Calculated properties

1. Cd3BN3 (space group P4/mmm, #123): WC lowest zone-centre optic mode frequency (negative when imaginary) 51.76 1/cm